tetragonal Ti2CuGa5 (#123) | DFT (r2SCAN) | bulk modulus B 122 GPa
cubic NiCuZn2 (#225) | DFT (r2SCAN) | bulk modulus B 153 GPa
elpasolite Cs2NaCeF6 | r²SCAN+U | bulk modulus B 36 GPa
tetragonal LiLaPd6B (#131) | DFT (r2SCAN) | bulk modulus B 132 GPa
orthorhombic CoNi5Sn2 (#38) | DFT (r2SCAN) | bulk modulus B 175 GPa
ErCl2 (R3m) | r²SCAN+D4 | bulk modulus B 25 GPa
CuAl2-type FeSn2 | DFT (r2SCAN) | bulk modulus B 81 GPa
monoclinic Cu(HSO4)2 (#14) | r²SCAN+U+rVV10 | bulk modulus B 35 GPa
tetragonal Zn2GeSe4 (#82) | r²SCAN+rVV10 | bulk modulus B 48 GPa
tetragonal Mn4FeCr7N12 (#99) | DFT (r2SCAN) | bulk modulus B 235 GPa
Ca5N3 (C2/m) | r²SCAN+rVV10 | bulk modulus B 50 GPa
triclinic Ba16BeV7F48 (#2) | r²SCAN+U | bulk modulus B 40 GPa